{"formula": "Ir3Rh3Zr2", "sg": "Pmmm", "xc": "r2SCAN", "enthalpy of formation [eV atom⁻¹]": -0.77}
{"formula": "F4RaSr", "sg": "I4_1/amd", "xc": "r2SCAN", "valence-band separation E_v1 − E_v2 [eV]": 0.00}
{"formula": "Co3Ge", "sg": "Fm-3m", "xc": "r2SCAN", "rigidity modulus [GPa]": 81.6, "elastic modulus (E) [GPa]": 215, "Poisson's ratio": 0.32, "mass density [g/cc]": 9.18, "incompressibility K [GPa]": 199, "universal anisotropy index A^U": 1.2}
{"formula": "AgAu6Mn", "sg": "Amm2", "xc": "r2SCAN", "magnetic moment [μ_B/atom]": 0.00}
{"formula": "Au4CaMg3", "sg": "P4/mmm", "xc": "r2SCAN", "D(E_F) [per eV per atom]": 0.31}
{"formula": "zirconium thallium carbide (Zr2TlC)", "sg": "P6_3/mmc", "xc": "r2SCAN", "rigidity modulus [GPa]": 82.4, "elastic modulus (E) [GPa]": 203, "Poisson's ratio": 0.23, "mass density [g/cc]": 8.93, "incompressibility K [GPa]": 125, "universal anisotropy index A^U": 0.17, "experimental value": "density 9.17 g/cm³ (M2AX (211 MAX phase), theoretical density from lattice parameters)"}
{"formula": "RaMn2O3", "sg": "Immm", "xc": "r²SCAN+U shifted to the HSE06 gap", "refractive index n (λ → ∞)": 2.05, "high-frequency relative permittivity": 4.21, "refractive index at a wavelength of 589 nm": 2.11, "double refraction at long wavelengths": 0.034, "optical birefringence at 589 nm": 0.034, "direct-transition absorption onset at α = 1 × 10⁴ cm⁻¹ [eV]": 3.47}
{"formula": "Fe8Ir", "sg": "I4/mmm", "xc": "r2SCAN", "magnetic moment [μ_B/atom]": 2.50}